Relaxed structures from a DFT study of the reaction SiH3* → SiH2* + H* (decomposition of an adsorbed fragment; the group's H moves to a surface Si atom that is three or more bonds from its site, and its Si atom bonds to a surface Si atom that is two bonds from its site) at the two atoms of one dimer (Si-SiH3 and Si-H) on otherwise clean Si(001)-2×1, strained by −1.5% in its plane

They can include metastable forms and reference structures, such as a clean host or a free molecule. Learned potentials proposed many of the starting structures, and made any amorphous part.

A slab (H36Si113), relaxed in r2SCAN+rVV10 with the first 64 atoms held:
149
Lattice="15.1441 0 0 0 15.1441 0 0 0 25" pbc="T T F"
H 1.893 0.771 6
H 5.679 0.771 6
H 9.465 0.771 6
H 13.251 0.771 6
H 1.893 3.015 6
H 5.679 3.015 6
H 9.465 3.015 6
H 13.251 3.015 6
H 1.893 4.557 6
H 5.679 4.557 6
H 9.465 4.557 6
H 13.251 4.557 6
H 1.893 6.801 6
H 5.679 6.801 6
H 9.465 6.801 6
H 13.251 6.801 6
H 1.893 8.343 6
H 5.679 8.343 6
H 9.465 8.343 6
H 13.251 8.343 6
H 1.893 10.587 6
H 5.679 10.587 6
H 9.465 10.587 6
H 13.251 10.587 6
H 1.893 12.129 6
H 5.679 12.129 6
H 9.465 12.129 6
H 13.251 12.129 6
H 1.893 14.373 6
H 5.679 14.373 6
H 9.465 14.373 6
H 13.251 14.373 6
Si 1.893 1.893 6.98
Si 5.679 1.893 6.98
Si 9.465 1.893 6.98
Si 13.251 1.893 6.98
Si 1.893 5.679 6.98
Si 5.679 5.679 6.98
Si 9.465 5.679 6.98
Si 13.251 5.679 6.98
Si 1.893 9.465 6.98
Si 5.679 9.465 6.98
Si 9.465 9.465 6.98
Si 13.251 9.465 6.98
Si 1.893 13.251 6.98
Si 5.679 13.251 6.98
Si 9.465 13.251 6.98
Si 13.251 13.251 6.98
Si 0 1.893 8.354
Si 3.786 1.893 8.354
Si 7.572 1.893 8.354
Si 11.358 1.893 8.354
Si 0 5.679 8.354
Si 3.786 5.679 8.354
Si 7.572 5.679 8.354
Si 11.358 5.679 8.354
Si 0 9.465 8.354
Si 3.786 9.465 8.354
Si 7.572 9.465 8.354
Si 11.358 9.465 8.354
Si 0 13.251 8.354
Si 3.786 13.251 8.354
Si 7.572 13.251 8.354
Si 11.358 13.251 8.354
Si 15.077 0.001 9.726
Si 3.846 3.788 9.732
Si 7.553 3.787 9.735
Si 11.393 3.793 9.748
Si 15.11 3.787 9.732
Si 3.802 7.566 9.718
Si 7.519 7.57 9.718
Si 11.403 7.558 9.707
Si 15.092 7.568 9.722
Si 3.843 11.366 9.714
Si 7.551 11.362 9.716
Si 11.437 11.37 9.708
Si 15.134 11.36 9.723
Si 3.811 15.141 9.736
Si 7.514 15.141 9.739
Si 11.353 15.138 9.743
Si 1.863 0.003 11.001
Si 1.91 3.787 11
Si 9.469 7.534 10.961
Si 1.873 7.574 11.004
Si 1.925 11.362 11.003
Si 9.506 11.392 10.959
Si 9.464 3.807 11.058
Si 9.422 15.117 11.058
Si 13.214 0.005 11.194
Si 5.709 3.787 11.206
Si 13.26 3.792 11.21
Si 5.651 7.557 11.171
Si 13.241 7.558 11.185
Si 5.694 11.381 11.171
Si 13.287 11.363 11.183
Si 5.66 15.134 11.218
Si 9.582 9.463 12.187
Si 1.883 1.896 12.347
Si 1.881 5.679 12.347
Si 1.922 9.468 12.349
Si 1.885 13.255 12.348
Si 9.447 1.89 12.378
Si 9.444 5.717 12.41
Si 9.395 13.205 12.408
Si 5.664 9.469 12.534
Si 5.675 1.893 12.629
Si 13.235 1.892 12.626
Si 5.672 5.688 12.627
Si 13.224 5.684 12.637
Si 13.298 9.461 12.579
Si 13.251 13.252 12.606
Si 5.69 13.238 12.651
Si 7.76 9.473 13.554
Si 11.288 9.459 13.785
Si 0.088 1.782 13.893
Si 7.655 1.785 13.926
Si 3.677 2.007 13.892
Si 11.247 2.003 13.919
Si 3.677 5.563 13.887
Si 11.221 5.64 13.923
Si 0.086 5.795 13.892
Si 0.12 9.351 13.881
Si 3.723 9.58 13.893
Si 3.68 13.138 13.89
Si 11.25 13.198 13.872
Si 0.091 13.365 13.894
Si 7.626 5.793 13.974
Si 7.651 13.239 14.007
Si 2.789 -0.001 14.632
Si 0.979 3.789 14.633
Si 2.812 7.578 14.626
Si 0.993 11.36 14.626
Si 10.314 0.017 14.665
Si 8.57 3.783 14.691
Si 10.677 7.613 15.074
Si 8.287 7.794 15.099
Si 8.227 11.175 15.089
Si 10.619 11.287 15.08
Si 0.575 0.002 15.392
Si 3.195 3.787 15.393
Si 10.784 3.81 15.375
Si 0.597 7.576 15.385
Si 3.208 11.358 15.389
Si 8.114 15.119 15.396
H 11.228 7.689 16.459
H 5.96 9.445 16.495
H 11.204 11.262 16.452
Si 7.449 9.471 16.596
H 7.815 9.472 18.041
